compound	space group	method	ρ × λ (worst axis) [×10⁻¹⁶ Ω m²]
PdZn2Al	P63/mmc, No. 194	DFT (r2SCAN)	16.4